PBEsol run on trigonal ordered InP0.5As0.375Sb0.125 in P3m1, #156, neutral V_In (site 1 of 8), supercell size: 48 atoms, reference: pure elements finished: defect formation energy = 3.76 eV
r2SCAN+rVV10 run on hexagonal magnesium cobalt phosphide (MgCo6P4) in P-6m2, #187, C_P (9-fold site), sublattice concentration 1/12 finished: substitution energy = 3.08 eV
r²SCAN run on tetragonal Ta-Mo-Cr compound Ta3Mo4Cr in P4/mmm, #123, Co_Cr, sublattice concentration 1/4 finished: substitution energy = 0.27 eV
r2SCAN+rVV10 run on Ti3Co2Cu3 in P-62m, (10-10) surface, 11.2 Å film finished: calculated bandgap energy = 0.00 eV